Ni2AlBi (Pmn21)
functional: optB88-vdW
calculated band gap: 0.00 eV

cubic thallous iodide, (110) surface, 14.9 Å thick
functional: SCAN
ionisation energy: 5.78 eV
measured: TlI (Cmcm): ionisation energy 5.6 eV (photoelectric emission)

SnPb3O4 (I4mm), sheet, 3 layers
functional: rVV10
remark: doubtful
ionisation energy: 3.24 eV

PtPdSi4 (R-3m), (11-20) surface, 4.4 Å thick
functional: PBE
density of states N(E) averaged over approximately EF ± 0.2 eV: 0.560 states/eV per atom